When HfAuIn2 (space group P4/mmm) is calculated with DFT (r2SCAN), the nearest neighbours (Au–In) is 3.05 Å and the nearest neighbours (Hf–In) is 3.05 Å.

We ran DFT (r2SCAN) on Ca2TiPd3As4 (space group P-4m2) and found that its mean Bader charge (Ca) is 1.45 e, its mean Bader charge (Ti) is 1.40 e, its mean Bader charge (Pd) is -0.57 e and its mean Bader charge (As) is -0.65 e.

When tetragonal NiZn is calculated with DFT (r2SCAN), the formation energy is -0.24 eV/atom.

When YSi3N5 (space group P2_12_12_1) is calculated with r2SCAN shifted to the HSE06 gap, the refractive index at long wavelengths is 2.12, the electronic permittivity is 4.50, the refractive index at 589 nm is 2.17, the birefringence at long wavelengths is 0.010, the birefringence at 589 nm is 0.011 and the Abbe number is 35.